DFT results

1. AuCu(213) surface [No. 141]: r2SCAN surface energy 1.18 J/m^2
2. Pt2Ti5N4 [P-3m1], (0001) surface: LDA surface energy 1.43 J/m^2
3. Ba3O5Sn(110) surface [No. 123]: r2SCAN surface energy 0.77 J/m^2
4. Ge16O47SeTi8(110) surface [No. 1]: r2SCAN surface energy 0.64 J/m^2